DFT results

According to DFT-HSE06, Sb on the Si site (6-fold site) in TiTaSi (P31m) (1 out of 9) has a substitutional energy of 2.20 eV.
According to MACE-MPA-0 (machine-learned potential), the (100) surface of InAu2Sb (Pmmn) (8.7 Å film) has a surface energy per unit area of 0.52 J/m^2.
At the DFT-r2SCAN level, Ag$_{2}$CdGeS$_{4}$ (I$\bar{4}$2m) shows a volume per atom of 23.0 A^3/atom.
According to BEEF-vdW, a neutral vacant Ta site (site 3 of 3) in Ta$_{3}$W$_{3}$Mo (Cm) (vs. pure elements, 28 atoms/cell) (remark: doubtful: it includes the strain energy of another functional's geometry) has a formation energy E$_{f}$ of 3.79 eV.
According to optPBE-vdW, Ba$_{4}$GaO (Pmn2$_{1}$) has an electronic DOS in a window of about ±0.4 eV centered on the Fermi energy of 0.965 states/eV per atom.
According to DFT-HSE06, a neutral vacant In site (site 3 of 3) in In$_{5}$GaP$_{4}$Sb$_{2}$ (C222) (24 atoms per supercell) has a theoretical width of the largest electronic gap close to E$_{F}$ of 0.539 eV and a theoretical HOMO-LUMO energy gap ΔE$_{HL}$ of 0.000 eV.
According to DFT-r2SCAN, the (010) surface of ZrNb$_{2}$C$_{3}$ (Immm) (d$_{slab}$ = 6.8 Å) has a work function φ of 3.33 eV.
At the DFT-r2SCAN level, Al$_{6}$AsP$_{5}$ (Cm) shows a lattice constant a of 6.742 Å, a b-axis lattice constant of 11.68 Å and a lattice constant c of 6.742 Å.
According to BLYP, the (11-20) surface of HfZrTi2N4 (R-3m) (7.8 Å film) has an electronic DOS in a window of about ±0.2 eV centered on the Fermi energy of 0.539 states/eV per atom.
According to GAM, a neutral Ti antisite on the Ni site (site 1 of 3) in TiNi$_{7}$ (P$\bar{6}$m2) (24 atoms per supercell) has an electronic DOS in a window of about ±0.4 eV centered on the Fermi energy of 1.147 states/eV per atom, a degree of spin polarisation around E$_{F}$ of -22.93 %, a net μ$_{spin}$ per cell of 2.502 Bohr magnetons and a highest spin moment of any atom of 0.543 Bohr magnetons.
According to DFT-HSE06, the (010) surface of Pb3CdSeTe3 (Cm) (6.6 Å film) has an average nearest-neighbor distance of 2.857 Å, a geometric slab thickness excluding atomic radii of 4.793 Å and a shortest interatomic distance of 2.519 Å.
According to mBJ, a neutral vacant Te site (site 4 of 4) in Cd$_{3}$STe$_{2}$ (P3m1) (48 atoms per supercell) has a theoretical width of the largest electronic gap close to E$_{F}$ of 1.255 eV and a theoretical HOMO-LUMO energy gap ΔE$_{HL}$ of 1.255 eV.
At the HLE17 level, Bi on the Te site in Cs$_{2}$TeI$_{4}$ (I4/mmm) (1 out of 4) shows a net μ$_{spin}$ per cell of 1 Bohr magnetons and a highest spin moment of any atom of 0.485 Bohr magnetons.
At the r²SCAN+rVV10 level, a neutral In vacancy in Sc2In2AlN5 (R-3m) (40-atom cell) (remark: doubtful: the moment doesn't fit the electron count, so bands are partly filled on this k-mesh) shows a net μ$_{spin}$ per cell of 1.308 Bohr magnetons and a highest spin moment of any atom of 0.426 Bohr magnetons.
According to r²SCAN+D3(BJ), the (100) surface of SrCuZn3 (Cmcm) (9.0 Å film) has a work function φ of 3.56 eV.
According to HSE03, the (001) surface of Hf2TaGe6 (C222) (6.9 Å film) (remark: doubtful) has an electronic DOS in a window of about ±0.2 eV centered on the Fermi energy of 0.524 states/eV per atom.
According to DFT-PBEsol, a neutral Ga antisite on the Zn site in BaZn$_{2}$GaP (I4mm) (vs. pure elements, 25 atoms/cell) has a formation energy E$_{f}$ of 0.08 eV.
According to DFT-HSE06, a neutral Nb antisite on the Ti site (site 1 of 3) in Ti$_{3}$Ta$_{2}$NbRu$_{6}$ (P4mm) (24 atoms per supercell) has an electronic DOS in a window of about ±0.4 eV centered on the Fermi energy of 0.775 states/eV per atom.
At the DFT-PBEsol level, La on the Y site (8-fold site) in Y$_{3}$Pd$_{2}$Ga (P4/mmm) (1 out of 12) shows an electronic DOS in a window of about ±0.4 eV centered on the Fermi energy of 0.639 states/eV per atom.
At the DFT-r2SCAN level, the (11$\bar{2}$0) surface of SrCaCu$_{2}$As$_{2}$ (P$\bar{3}$m1) (d$_{slab}$ = 6.3 Å) shows a theoretical E$_{g}$^dir of 0.474 eV.
At the r²SCAN+rVV10 level, Ni substituting for Pd (site 3 of 3) in HfPd3Te7Se (P3m1) (1 in 9) shows a lattice constant a of 3.972 Å, a lattice constant c of 22.50 Å, an average distance from the impurity site to the 6 nearest atoms of 2.578 Å and an atomic volume change ΔΩ/Ω$_{0}$ of -0.729 %.
According to DFT-HSE06, the (100) surface of SrIr$_{2}$Ge$_{2}$ (I4/mmm) (d$_{slab}$ = 8.4 Å) (remark: doubtful) has a work function φ of 4.00 eV.
At the DFT-HSE06 level, the (10$\bar{1}$0) surface of Mn$_{5}$Ir (P$\bar{6}$2m) (d$_{slab}$ = 11.3 Å) (remark: doubtful: it includes the strain energy of another functional's geometry) shows a surface energy per unit area of 2.93 J/m^2.
According to DFT-PBEsol, Li substituting for Zr in rock-salt ZrN (Fm-3m) (6.25% Li) has an electronic DOS in a window of about ±0.4 eV centered on the Fermi energy of 0.311 states/eV per atom.